Computed values

Task: estimate the PBEsol ΔSCF on r²SCAN geometries result for a defect pair of Ti replacing Hf and Sr replacing Hf in baddeleyite-type hafnium oxide (charge -2, atom: Sr with 7 O at 2.28 to 2.50 Å, part of the defect) (remark: such values missed their lab check, which had only other elements).
Answer: Sr 3d BE shift referenced to the strontium-on-hafnium defect with charge -2 0.32 eV